{"formula": "initially unpassivated molybdenum (100) surface with chlorine adsorbed to an areal density of 20.2 atoms/nm²", "case": "removal of one surface atom as MoCl(g), surface area of 0.79 nm² per cell", "xc": "r²SCAN+rVV10", "remark": "not checked against measurements; a rebuilt layer, which a real surface needn't reach; an upper bound; its electronic state is in doubt", "energy required for removal at the least strongly held site found, any ligands being taken from the surface [eV]": 4.26}
{"formula": "Si(111):H with one H on every top-layer Si atom, plus 5.2 adsorbed H per nm²", "case": "removal of one surface atom as SiH3(g), surface area of 1.15 nm² per cell", "xc": "rev-vdW-DF2//r²SCAN+rVV10", "remark": "not checked against measurements; a rebuilt layer, which a real surface needn't reach; an upper bound", "energy required for removal at the least strongly held site found, any ligands being taken from the surface [eV]": 3.08}